DFT results

VPt3Se8 in No. 164, +2% uniaxial strain along [1-100] | PBE+D3(BJ) | DOS near EF (about ±0.4 eV) 0.387 states/eV per atom | electron spin polarization in an energy window around EF 42.74 % | maximum spin magnetic moment on a single atom 1.595 Bohr magnetons | E_strain 2.502 meV per atom | uniaxial stress σ (positive in tension) 2.112 GPa
MnNiS2 in No. 166 | PBEsol (remark: doubtful) | heat of formation -0.38 eV per atom
Ta4Al3Ru in No. 229 | PBEsol (remark: without LO-TO splitting) | highest-frequency Γ mode without LO–TO splitting 321 1/cm
SnGeSi6 in No. 6 | GW (G0W0@PBE) (remark: doubtful: the step to a band edge, which was taken from another method's bands, may not hold here) | computed minimum vertical band gap 0.762 eV